Calculated properties

formula  case  theory  remark  potential energy of interaction with the atoms 1 Å apart [eV]  potential energy of interaction with the atoms 1.1 Å apart [eV]  potential energy of interaction with the atoms 1.2 Å apart [eV]  potential energy of interaction with the atoms 1.3 Å apart [eV]  potential energy of interaction with the atoms 1.4 Å apart [eV]  potential energy of interaction with the atoms 1.5 Å apart [eV]
isolated neutral P–Sc atom pair  lowest electronic state found, relative to the separate atoms  scalar-relativistic LDA  not checked against measurements  71.76  44.13  27.00  16.53  9.843  5.097